{"formula": "defect chalcopyrite zinc aluminum selenide", "case": "aluminum interstitial (Alᵢ)", "xc": "r²SCAN with HSE06 band edges", "spectral width of the emission at T = 300 K (e⁻ capture, initial q = +2) [eV]": 0.53}
{"formula": "TaW", "sg": "Cmmm", "xc": "r2SCAN", "energy width ΔE of the hyperbolic window [eV]": 0.00}
{"formula": "Ba₄Zr₃O₁₀", "sg": "I4/mmm", "case": "zirconium interstitial (Zrᵢ), in the growth that favours it most", "xc": "r²SCAN with HSE06 band edges", "defect formation enthalpy with the Fermi energy at midgap [eV]": -1.09}
{"formula": "YFePdSi₂", "sg": "I4̄m2", "xc": "r2SCAN", "paramagnetic Curie–Weiss temperature [K]": -87}
{"formula": "NbCoRu₂", "sg": "P4/mmm", "xc": "r2SCAN", "antiferromagnetic transition temperature [K]": 339, "mean-field estimate of the ordering temperature [K]": 428, "max. magnon speed [km s⁻¹]": 78}
{"formula": "film of Au (111) on AlPO₄ (101̄2) (berlinite type)", "xc": "r²SCAN+rVV10", "remark": "this method failed a lab check: a work of adhesion's change between two substrates", "W_sep [J m-2]": 0.34, "interfacial work of adhesion (bounded above by 2γ of the metal) [J m-2]": 0.34}
{"formula": "MgZnO2", "sg": "Pmc21", "case": "Li on Zn's site", "xc": "DD-RSH-CAM", "remark": "further charges may be stable", "(0/+1) charge transition level above the VBM [eV]": 1.57, "(0/+1) charge transition level below the CBM [eV]": 4.17}
{"formula": "half-Heusler ZrCoSb", "xc": "revTPSS", "cell volume per atom [Å³/atom]": 18.3}
{"formula": "fluoborite (Mg₃(BO₃)F₃)", "case": "fluorine-on-oxygen antisite (F(O)), in the growth that favours it most", "xc": "r²SCAN with HSE06 band edges", "formation energy at the VBM for charge state +1 [eV]": -2.98, "formation energy at the VBM for charge state 0 [eV]": 2.64, "formation energy at the VBM for charge state -1 [eV]": 7.68}
{"formula": "Mg₄Pt₂AgAu", "sg": "R3̄m", "case": "Mössbauer hyperfine parameters of 197Au", "xc": "r2SCAN", "Mössbauer quadrupole splitting of gold [mm/s]": -0.01, "V_zz at the Au nucleus [×10²¹ V/m²]": -0.116, "EFG asymmetry parameter η at the Au site": 0.00}
{"formula": "Sr₈Au₂Zn", "sg": "C2/m", "xc": "r2SCAN", "V_zz at the Au nucleus [×10²¹ V/m²]": 0.43, "EFG asymmetry parameter η at the Au site": 0.06, "modulus of the gold nuclear quadrupole coupling e²Qq/h [MHz]": 5.68, "highest ν_NQR(Au) [MHz]": 2.84, "V_zz at the Zn nucleus [×10²¹ V/m²]": 3.69}
{"formula": "Ba5AuAs", "sg": "P21/m", "xc": "r²SCAN+rVV10", "DOS(E_F) [per eV per atom]": 0.52, "unenhanced Sommerfeld coefficient γ [mJ/(mol K²)]": 8.54}
{"formula": "InVMo₂O₈", "sg": "P3̄m1", "xc": "r²SCAN + spin-orbit coupling", "magnetocrystalline anisotropy K [MJ/m³]": -0.11, "magnetic anisotropy ΔE [meV per magnetic atom]": -0.14}
{"formula": "La₃SbO₃", "sg": "C2/m", "case": "antimony vacancy (V(Sb))", "xc": "DD-RSH-CAM", "(+2/+3) charge transition level above the VBM [eV]": 0.04, "(+2/+3) charge transition level below the CBM [eV]": 1.37}
{"formula": "vanadium pentoxide", "sg": "C2/m", "case": "substitutional silicon impurity at the vanadium site (Si(V))", "xc": "r²SCAN+rVV10 with HSE06 band edges", "(+1/+2) charge transition level above the VBM [eV]": 1.19, "(+1/+2) charge transition level below the CBM [eV]": 1.95}
{"formula": "orthorhombic W₂C (010)/orthorhombic Ca₂Ge (001) stack", "xc": "r²SCAN+rVV10", "shortest interatomic distance across the interface [Å]": 2.35, "interface dipole (ID) [eV]": 1.87}
{"formula": "CaOs₂P₂", "sg": "I4/mmm", "xc": "r2SCAN", "modulus of the osmium nuclear quadrupole coupling e²Qq/h [MHz]": 254, "highest ν_NQR(Os) [MHz]": 127}
{"formula": "LiTi₂Br₈", "sg": "C2/m", "xc": "HSE06", "computed energy band gap [eV]": 0.55}
{"formula": "AgPd₃O₆", "sg": "Cmmm", "xc": "r2SCAN", "paramagnetic Curie–Weiss temperature [K]": 48}
{"formula": "Pa₂TeCl₈", "sg": "C2/m", "xc": "r²SCAN shifted to the HSE06 gap + spin-orbit coupling", "linear absorption coefficient (direct transitions, 589 nm) [per μm]": 4.3}
{"formula": "Pd₆AuBi₂", "sg": "C2/m", "xc": "r2SCAN", "V_zz at the Au nucleus [×10²¹ V/m²]": -9.21, "EFG asymmetry parameter η at the Au site": 0.72, "modulus of the gold nuclear quadrupole coupling e²Qq/h [MHz]": 122, "highest ν_NQR(Au) [MHz]": 65.9}
{"formula": "Y₄Zr₃O₁₂", "sg": "P1̄", "case": "zirconium interstitial (Zrᵢ)", "xc": "HSE06", "(0/+1) charge transition level below the CBM [eV]": 0.93, "(-1/0) charge transition level below the CBM [eV]": 0.36}
{"formula": "GeIr2Se5", "sg": "P2/m", "xc": "HSE06 + spin-orbit coupling", "intrinsic Seebeck coefficient at 600 K [μV/K]": -306}
{"formula": "Sr₂ZnPdO₅", "sg": "Cmc2₁", "case": "palladium-on-zinc antisite (Pd(Zn))", "xc": "r²SCAN with HSE06 band edges", "full width at half maximum of the emission band at 300 K for hole capture at charge 0 [eV]": 0.47}
{"formula": "InGaN2", "sg": "I-42d", "case": "Fe on Ga's site", "xc": "r²SCAN with HSE06 band edges", "(+2/+3) charge transition level above the VBM [eV]": 0.14}
{"formula": "Eu2GeSe4", "sg": "P21/m", "xc": "r²SCAN+U", "paramagnetic Curie–Weiss temperature [K]": -4.8}
{"formula": "chalcopyrite GaAlAs₂", "sg": "I4̄2d", "case": "aluminum interstitial (Alᵢ), in the growth that favours it most", "xc": "r²SCAN with HSE06 band edges", "remark": "further charges may be stable", "defect formation enthalpy with the Fermi energy at midgap [eV]": 2.63}
{"formula": "Pt₂AuZn₂", "sg": "P4/mbm", "xc": "r2SCAN", "V_zz at the Pt nucleus [×10²¹ V/m²]": -10.6, "EFG asymmetry parameter η at the Pt site": 0.90, "V_zz at the Au nucleus [×10²¹ V/m²]": 7.50, "EFG asymmetry parameter η at the Au site": 0.00, "modulus of the gold nuclear quadrupole coupling e²Qq/h [MHz]": 99.2, "highest ν_NQR(Au) [MHz]": 49.6}
{"formula": "Au₄Al", "sg": "I4/m", "xc": "r2SCAN", "modulus of the aluminum nuclear quadrupole coupling e²Qq/h [MHz]": 0.144, "highest ν_NQR(Al) [MHz]": 0.043}
{"formula": "KLi₄Cu₃F₁₂", "sg": "Im3̄", "xc": "HSE06", "max abs(m) in Cu atomic spheres [Bohr magnetons]": 0.82}
{"formula": "BaIr₂Al₃", "sg": "Cmcm", "xc": "r2SCAN", "modulus of the iridium nuclear quadrupole coupling e²Qq/h [MHz]": 637, "highest ν_NQR(Ir) [MHz]": 319}
{"formula": "V₂Ni₃Rh₃", "sg": "Pmmm", "xc": "r²SCAN + spin-orbit coupling", "magnetocrystalline anisotropy K [MJ/m³]": 0.070, "magnetic anisotropy ΔE [meV per magnetic atom]": 0.0086}